Crystal & Symmetry & Case & Functional & Remark & Arrhenius activation energy at 300 °C of the net-transport (not tracer) diffusivity of Au (across (001)) [eV] & Log10 of the net-transport (not tracer) diffusivity of Au in cm²/s at 100 °C (across (001)) & Log10 of the net-transport (not tracer) diffusivity of Au in cm²/s at 300 °C (across (001)) & Log10 of the net-transport (not tracer) diffusivity of Au in cm²/s at 400 °C (across (001)) \\
\hline
AuAl & P21/m & 0.2 at.% excess Au, cell with β = 92° & RPBE + transition-state theory with r2SCAN vibrations & the same calculation in r2SCAN missed its lab check on diffusion in compounds; a lower path may exist & 0.87 & -17.6 & -13.2 & -12.1 \\